When an In atom (neighbours O at 2.07, 2.08, 2.09, 2.16 and 2.57 Å; nearest metal Zn at 3.03 Å; 3.21 Å from the defect) at interstitial H (charge +1; as a hydroxyl; nearest metals Ga at 2.3 Å, Ga at 2.5 Å, In at 3.2 Å, Ga at 3.4 Å and In at 3.5 Å) in amorphous InGaZnO4 quenched at 270 K/ps is calculated with HSE06 on r2SCAN geometries (remark: such values missed their lab check, which had only other elements; a learned potential made the glass; includes a lasting rearrangement of the glass), the ¹¹⁵In NMR quadrupolar coupling parameter C_Q is 336 MHz and the electric field gradient asymmetry parameter is 0.61.
When the reaction O-H* + PCl3 → O-PCl2* + HCl on a-SiO2 (4.1 OH/nm²) (1.45 nm² cell, gas at 10 Pa) is calculated with transition-state theory on optB88-vdW//r2SCAN+rVV10 (remark: r2SCAN+rVV10 missed its lab check on sticking probabilities; one patch of a glass that a learned potential made; the slab has a lower form), the activation energy of the reaction from the adsorbed state, from the local Arrhenius slope at 250 °C is 1.41 eV, the common logarithm of the forward reaction rate coefficient (per second, from the adsorbed state) at 250 °C is -1.3, the log10 of the reverse rate constant in s⁻¹ at 250 °C is 1.1 and the log10 of the reactive sticking probability at 250 °C is -10.4.